DFT results

Q: What does PBEsol give for the (001) C49-titanium disilicide surface (10.7 Å film)?
A: The average distance from each atom to its closest neighbor is 2.466 Å, the slab thickness d between the centres of the outermost atoms is 9.115 Å and the minimum distance between any two atoms is 2.369 Å.

Q: What does PBEsol give for the (001) surface of TiSe (Pnma) (12.3 Å film)?
A: The average distance from each atom to its closest neighbor is 2.500 Å, the slab thickness d between the centres of the outermost atoms is 11.21 Å and the minimum distance between any two atoms is 2.436 Å.

Q: What does PBE+D3(BJ) give for a sheet of HfPtS2Te2 (Pm) (2 layers)?
A: The average distance from each atom to its closest neighbor is 2.528 Å, the separation of the outermost nuclei along the surface normal is 9.403 Å and the average interlayer spacing is 6.046 Å.

Q: What does PBEsol give for the (110) cubic Ga2Cu surface (Fm-3m, cubic) (4.1 Å film)?
A: The average distance from each atom to its closest neighbor is 2.505 Å, the slab thickness d between the centres of the outermost atoms is 2.147 Å and the minimum distance between any two atoms is 2.505 Å.

Task: estimate the PBEsol result for the (010) orthorhombic Ni5CuAl6 surface (Cmmm, orthorhombic) (12.2 Å film).
Answer: average distance from each atom to its closest neighbor 2.451 Å, slab thickness d between the centres of the outermost atoms 10.38 Å and minimum distance between any two atoms 2.381 Å

Task: estimate the PBE result for the (010) monoclinic ordered PtGe0.5Si0.5 surface (P2_1/m, monoclinic) (5.5 Å film).
Answer: average distance from each atom to its closest neighbor 2.424 Å, slab thickness d between the centres of the outermost atoms 3.873 Å and minimum distance between any two atoms 2.376 Å

Task: estimate the PBE result for the (100) surface of AuSn2 (Pbca) (3.5 Å film).
Answer: average distance from each atom to its closest neighbor 2.734 Å, slab thickness d between the centres of the outermost atoms 2.263 Å and minimum distance between any two atoms 2.673 Å

Q: What does r2SCAN give for the (001) surface of titanium dioxide(B) (C2/m, monoclinic) (12.5 Å film)?
A: The average distance from each atom to its closest neighbor is 1.857 Å, the slab thickness d between the centres of the outermost atoms is 10.92 Å and the minimum distance between any two atoms is 1.782 Å.

Q: What does PBEsol give for a (10-10)-oriented film of niobium nitride (about 10 Å thick, with Ta for the outermost Nb)?
A: The average distance from each atom to its closest neighbor is 2.144 Å, the separation of the outermost nuclei along the surface normal is 8.998 Å and the substituent–host nearest-neighbor distance in the film is 2.102 Å.

Task: estimate the PBEsol result for the (100) orthorhombic Nb2CrMnP2 surface (Pmn2_1, orthorhombic) (3.5 Å film).
Answer: average distance from each atom to its closest neighbor 2.345 Å, slab thickness d between the centres of the outermost atoms 2.261 Å and minimum distance between any two atoms 2.247 Å

Task: estimate the PBE+D3(BJ) result for a two-dimensional crystal of rhombohedral Hf3Se5Te (R3, rhombohedral) (2 layers).
Answer: average distance from each atom to its closest neighbor 2.692 Å, separation of the outermost nuclei along the surface normal 9.682 Å and average interlayer spacing 6.246 Å

Task: estimate the PBEsol result for the (100) tetragonal Ga2InAsSb2 surface (I-4m2, tetragonal) (8.3 Å film).
Answer: average distance from each atom to its closest neighbor 2.774 Å, slab thickness d between the centres of the outermost atoms 5.986 Å and minimum distance between any two atoms 2.583 Å

Q: What does PBEsol give for the (001) monoclinic W3Ge2Si4 surface (C2/m, monoclinic) (9.0 Å film)?
A: The average distance from each atom to its closest neighbor is 2.539 Å, the slab thickness d between the centres of the outermost atoms is 8.154 Å and the minimum distance between any two atoms is 2.495 Å.

Q: What does PBE+D3(BJ) give for a sheet of ZrPI (P3m1) (1 layer)?
A: The average distance from each atom to its closest neighbor is 2.700 Å, the separation of the outermost nuclei along the surface normal is 3.283 Å and the unit-cell parameter a is 3.854 Å.

Q: What does PBEsol give for the (001) α-PbO2-type tin dioxide surface (10.5 Å film)?
A: The average distance from each atom to its closest neighbor is 2.019 Å, the slab thickness d between the centres of the outermost atoms is 9.738 Å and the minimum distance between any two atoms is 1.972 Å.

Task: estimate the PBE result for the (010) orthorhombic zirconium diphosphide surface (Pnma, orthorhombic) (3.5 Å film).
Answer: average distance from each atom to its closest neighbor 2.353 Å, slab thickness d between the centres of the outermost atoms 2.177 Å and minimum distance between any two atoms 2.238 Å